First-principles data

optB88-vdW//rev-vdW-DF2 gives the reaction MoCp(CO)2(NO)* → MoCp(CO)2* + NO* on Mo(110) (remark: the same calculation in rev-vdW-DF2 missed its lab check; an earlier saddle may be higher; it probably has a faster way to split) a barrier height from the adsorbed reactant to the transition state of 0.53 eV and a saddle-point energy with respect to the gaseous reactant of -5.43 eV.

RPBE//rev-vdW-DF2 gives the reaction CH3OH* → CH3O* + H* on Ru(10-11) a barrier height from the adsorbed reactant to the transition state of 0.70 eV and a saddle-point energy with respect to the gaseous reactant of 0.47 eV.

r2SCAN+rVV10//rev-vdW-DF2 gives the surface reaction CH3CH2C(O)CHCCHCH_ads → CH3CH2C(O)CHCCHC_ads + H_ads on single-crystal Ir(211) (remark: the same calculation in rev-vdW-DF2 missed its lab check) a barrier height from the adsorbed reactant to the transition state of 0.83 eV.